Simulation summary

When an In atom (neighbours O at 2.16, 2.18, 2.18, 2.24, 2.24 and 2.26 Å; nearest metal Ga at 2.97 Å; 2.87 Å from the defect) at interstitial H (charge 0; as H on metal; nearest metals Zn at 1.8 Å, Zn at 2.4 Å, Ga at 2.4 Å, In at 2.5 Å and In at 2.9 Å) in InGaZnO$_4$ with an amorphous structure is calculated with r2SCAN (remark: a learned potential made the glass; this form is never the stable one in HSE06), the s-orbital spin population in the atom's PAW sphere is -0.001 electrons, the p component of the local spin magnetization in the PAW sphere is -0.002 electrons and the on-site d spin population (PAW sphere) is -0.001 electrons.
When AlMe3 adsorbed on α-cristobalite SiO2(101) with 4.9 Si-H per nm² (coverage 0.61 × 10¹⁴ cm⁻², molecular state) is calculated with HSE06-D3//r2SCAN+rVV10 (remark: not checked against measurements; counts from the monomer, though the vapour can be largely dimers), the adsorption energy E$_{ads}$ (negative = exothermic) is -0.64 eV.